Computed values

crystal, symmetry, system, method, remark, electronic DOS in a window of about ±0.4 eV centered on the Fermi energy [states/eV per atom]
TiSi4TaC6, "P3m1, No. 156", +2.4% (10-10) biaxial strain, WC, "doubtful: the average over energy may be far from the value at the Fermi level itself, and can even change the other way", 0.187
Nb3Ru, "P4/mmm, No. 123", -, mBEEF, -, 0.673